Mg diffusion in bulk Ir
functional: DFT-r2SCAN
remark: this method missed its lab check
activation energy including any defect formation: 4.26 eV

Ar transport along the Σ11 (113)/[1-10] symmetric tilt grain boundary in face-centred cubic Rh
functional: RPBE
remark: the same calculation in r2SCAN missed its lab check
activation energy including any defect formation (along [1-10]): 2.35 eV
activation energy including any defect formation (along [33-2]): 2.76 eV
activation energy in the easiest direction minus the bulk's: -0.20 eV
activation energy in the easiest direction minus the bulk's, plus the segregation energy: -1.26 eV